[r2SCAN+rVV10] SiO2 (amorphous, F coverage 4.1 nm⁻²), etch step (*O)3SiF + HF(g) + HF(g) → (*O)2SiF2 + *OH + HF(g) (HF breaking the Si-O back bond, with a second HF as the proton's relay), Si site, starting coordination 1 F (1.56 Å) + 3 O (1.61, 1.62, 1.64 Å), rupture of the 1.64 Å bond, lateral cell area 1.45 nm² (remark: one edge is a state of the slab's back; one patch of a glass that a learned potential made; one site of one small amorphous model; the surface is metastable, as it has a lower form): highest occupied level of the slab relative to the vacuum level before reaction = -8.85 eV, position of the slab's lowest empty level prior to reaction, with the vacuum level set to zero = -2.36 eV, E_HOMO − E_vac of the slab (after the step, any gaseous product desorbed) = -8.92 eV